Computed values

With DFT (r2SCAN), we obtain for LaZnSi in P-6m2, #187 (+3% biaxial strain in the (0001) plane) an out-of-plane strain normal to (0001) of -1.850 %.
With hybrid DFT (HSE06), we obtain for Ba4MgTe5 in R-3m, #166 a mean atomic volume of 39.7 Å3/atom.
With MACE-MPA-0 (machine-learned potential), we obtain for Pd5Ni in P4/mmm, #123 a lowest optical phonon frequency at Γ (imaginary shown as negative) of 72.77 cm^-1.
Calculations on Rb3ZnF6 in P-1 (on the lattice of K3ZnF6) with DFT-PBEsol (remark: without LO-TO splitting) yield a maximum zone-center phonon frequency (no LO-TO splitting) of 479 cm^-1.